Simulation summary

| Formula | Symmetry | Case | Theory | Remark | Result |
|---|---|---|---|---|---|
| vanadium disulfide (VS$_{2}$) | Pa$\bar{3}$ | biaxially strained by +2% in the (001) plane | GGA-PBEsol | - | magnetic moment 0.5 μB per atom |
| Hf$_{3}$LaSrLiO$_{9}$ | P3m1 | - | r²SCAN | doubtful: it includes the strain energy of another functional's geometry | enthalpy of formation -3.6 eV per atom |
| Zn$_{3}$CdS$_{4}$ | P3m1 | - | GGA-PBEsol | - | lattice parameter along the a axis 3.855 Å; c-axis length 25.46 Å; theoretical density 4.427 g/cm3; mean distance to the closest neighbouring atom 2.338 Å |
| HfMg$_{4}$SiO$_{8}$ | C2/m | P = 4 GPa | r²SCAN | - | lattice parameter along the a axis 10.23 Å; b 5.854 Å; c-axis length 5.926 Å; theoretical density 4.941 g/cm3; mean distance to the closest neighbouring atom 1.884 Å; minimum distance from Si to its nearest neighbors 1.779 Å |